DFT results

At the SevenNet-0 (machine-learned potential) level, TiZrHf2O8 in Pmm2, orthorhombic shows a formation energy of -3.3 eV/atom.

At the MEAM (force field) level, NiFeMn2 in P2/m, monoclinic shows a mean atomic volume of 12 Å3/atom.

According to PBE, FeCo in Amm2, orthorhombic (-1.5% axial strain along [001] at fixed cross-section) (remark: doubtful) has an energy difference ΔE with respect to the unstrained lattice of 3.032 meV atom⁻¹.

According to PBE, Mg4NaRb3F12 in Im-3m, cubic (remark: doubtful) has a hole effective mass m_h* harmonically averaged over directions of 2.663 m_0.

According to r²SCAN, RuHfBa2O6 in P4/mmm, tetragonal ((001) in-plane biaxial strain of +1.6%) (remark: not the ground state) has a mean atomic volume of 14 Å3/atom.

At the MACE-MPA-0 (machine-learned potential) level, Ga3Sb2As in P3m1, trigonal ((0001) in-plane biaxial strain of +1.5%) shows an energy difference ΔE with respect to the unstrained lattice of 4.166 meV atom⁻¹ and a mean in-plane normal stress in the tension-positive convention of 1.566 GPa.

According to PET-OMAD-S (machine-learned potential), tantalum phosphide (TaP) in I41md, tetragonal (under +3.38% shear between [100] and [001]) has a lowest optical-branch frequency at the BZ center (negative for an imaginary mode) of 134.0 cm^-1.

According to PBEsol, a 2D slab of HZO (HfZrO4) (uniaxial strain ε_yy = -1%, y in-plane and ⊥ shortest lattice vector) has a lateral strain ε_lat (in-plane) of 0.237 %.